Compound	System	Theory	Remark	Result
hydroxylated (0001) surface of α-Al2O3 at a bridging OH coverage of 15.3 nm⁻²	band of the symmetric C-H stretch of CH3 bonded to N (2 modes per cell) at the reacting site after the step O-H* + SiMe2(NMe2)2 → O-SiMe2(NMe2)* + HNMe2, computational cell 1.4 nm² in area	DFT (PBEsol)	not checked against measurements; the product may have lower forms; rough, from few k-points	infrared band strength per cell, summed over the two in-plane axes 87 km/mol
TS of the protolysis NbCl5(g) + HI(g) → NbCl4I(g) + HCl(g)	on the singlet potential energy surface	ωB97X-D3(BJ)	-	H-Cl distance (forming bond) 1.64 Å; Mayer bond order between the bond-forming H and Cl atoms 0.35